substitutional N at the O site in low-density amorphous InGaZnO₄ (ρ = 5.53 g/cm³), O site, original bond lengths Zn–O 1.82 Å, Ga–O 1.90 Å, In–O 2.21 and 2.49 Å
functional: HSE06 (relaxed in HSE06)
remark: a learned potential made the glass; not checked against measurements, and a related check on crystals missed; the RPA puts such levels lower in energy; one site in one model
transition level (+/−) below Ec: 1.52 eV